## triclinic Ta3W2Mo2 (#2)
GGA-PBEsol results
elastic Debye temperature: 330.1 K

## trigonal Ac2S2Te (#164), (11-20) surface plane, d_slab = 7.3 Å
r2SCAN+D4 results
ionization potential: 4.1 eV

## orthorhombic Mg2ZnSSe2 (#36), (100) surface plane, d_slab = 18.5 Å
TM results
electron affinity: 3.3 eV

## trigonal Ga8Te5S3 (#156), Sb_S center (site 2 of 3), substituted fraction x = 1/9
rVV10 results
substitution energy: 1.3 eV